DFT results

the gas-phase DEA reaction CClI + e⁻ → CCl + I⁻ was studied in PBE0-D3(BJ)//ωB97X-D3(BJ) (remark: not checked against measurements), where its Eth (thermochemical, 0 K) equals -0.96 eV. the SO⁺ + F + 2e⁻ channel in electron ionization of gaseous SOF was studied in r²SCAN-D4//ωB97X-D3(BJ) (remark: not checked against measurements), where its Eth (thermochemical, 0 K) equals 14.26 eV. the gas-phase DEA reaction ReO₂Br + e⁻ → ReO₂ + Br⁻ was studied in CCSD(T)//ωB97X-D3(BJ) (remark: not checked against measurements; some of this molecule's thresholds have a large triples correction), where its Eth (thermochemical, 0 K) equals 0.89 eV. Within ωB97M-V//ωB97X-D3(BJ), the gas-phase dissociative ionization e⁻ + GaMe(OSiH3) → Ga(OSiH3)⁺ + CH3 + 2 e⁻ (remark: not checked against measurements) is found to have an Eth (thermochemical, 0 K) of 10.45 eV. Within B2GP-PLYP-D3(BJ)//ωB97X-D3(BJ), the gas-phase dissociative electron attachment e⁻ + TeH(SiMe3) → TeH⁻ + SiMe3 (remark: not checked against measurements) is found to have an Eth (thermochemical, 0 K) of 0.99 eV. Within PBE0-D3(BJ)//ωB97X-D3(BJ), the electron-induced dipolar dissociation of gaseous HCOOH into H⁻ and rearranged O₂CH⁺ (parent molecule: formic acid) (remark: not checked against measurements) is found to have an Eth (thermochemical, 0 K) of 11.61 eV. the gas-phase ion-pair formation e⁻ + MoOCl(NEtMe) → MoOCl⁻ + NEtMe⁺ (rearranged) + e⁻ was studied in PBE0-D3(BJ)//ωB97X-D3(BJ) (remark: not checked against measurements; a ground state's spin is unsure), where its Eth (thermochemical, 0 K) equals 7.28 eV. the process e⁻ + In(OH)₃ → In(OH)₂ + OH⁻ (dissociative attachment, gas phase) was studied in ωB97M-V//ωB97X-D3(BJ) (remark: not checked against measurements), where its Eth (thermochemical, 0 K) equals 1.82 eV. Within ωB97M-V//ωB97X-D3(BJ), gas-phase negative ion formation via e⁻ + SnH₃(OH) → SnH₂(OH)⁻ + H (remark: not checked against measurements) is found to have an Eth (thermochemical, 0 K) of 1.07 eV. the gas-phase electron-impact dissociative ionization HONO + e⁻ → O⁺ + N(OH) + 2e⁻ (parent molecule: nitrous acid) was studied in CCSD(T)//ωB97X-D3(BJ), where its Eth (thermochemical, 0 K) equals 18.94 eV. the gas-phase ion-pair formation e⁻ + V(O)Me → VMe⁺ + O⁻ + e⁻ was studied in PBE0-D3(BJ)//ωB97X-D3(BJ) (remark: not checked against measurements; a structure keeps a stray imaginary mode), where its Eth (thermochemical, 0 K) equals 11.61 eV. Within r²SCAN-D4//ωB97X-D3(BJ), the gas-phase dissociative electron attachment e⁻ + C2F5COF → CF2CF2CFO + F⁻ (parent molecule: pentafluoropropionyl fluoride) (remark: not checked against measurements) is found to have an Eth (thermochemical, 0 K) of 1.85 eV. Within r²SCAN-D4//ωB97X-D3(BJ), electron ionization of gaseous BaS with loss of a neutral sulfur atom to leave Ba⁺ + 2e⁻ (remark: not checked against measurements) is found to have an Eth (thermochemical, 0 K) of 9.91 eV. Within CCSD(T)//ωB97X-D3(BJ), the gas-phase ion-pair formation e⁻ + Al(allyl)2 → Al(allyl)⁺ (rearranged) + allyl⁻ + e⁻ (remark: not checked against measurements) is found to have an Eth (thermochemical, 0 K) of 8.37 eV. the gas-phase ion-pair formation e⁻ + TiCpMe → TiCp⁺ + CH3⁻ + e⁻ was studied in ωB97M-V//ωB97X-D3(BJ) (remark: not checked against measurements), where its Eth (thermochemical, 0 K) equals 8.41 eV. the I⁻ + SiFBr⁺ ion-pair channel of gas-phase SiFBrI under electron impact was studied in B2GP-PLYP-D3(BJ)//ωB97X-D3(BJ) (remark: not checked against measurements), where its Eth (thermochemical, 0 K) equals 8.21 eV.